Computed values

Crystal & Space group & System & Method & Remark & Result \\
\hline
Sc2Ge2Sb2Te3Se5 & Pm & - & r²SCAN & doubtful & electronic density of states near the Fermi level (within about 0.4 eV) 0.092 states/eV per atom \\
ordered Cd0.5Hg0.5S0.5Te0.5 & R3m & - & Stillinger-Weber (force field) & - & V/N 29.1 A^3/atom \\
AlGa2P3(11-20) & P3m1 & 3.8 Å thick layer & PW91 & - & EA 3.80 eV \\
ordered Ta0.5Nb0.5Co2 & F-43m & neutral antisite tantalum on the cobalt sublattice, 24-atom host supercell, chemical potentials taken from the elemental phases & PET-OMat-S (machine-learned potential) & - & E_f 0.74 eV \\